Pb2Ti2P3Cl3 (P-6m2, #187) by MACE-MPA-0 (machine-learned potential) => volume 21.6 Å³ per atom